Compound & Space group & Method & Remark & Excess enthalpy over a mechanical mixture of P$\bar{3}$m1 SrMgZn$_{2}$Ga$_{2}$ and P$\bar{3}$m1 SrMgAu$_{2}$Ga$_{2}$ [meV per atom] \\
\hline
SrMgZnAuGa2 & C2/m & DFT-LDA & doubtful: it includes the strain energy of another functional's geometry & 0.003 \\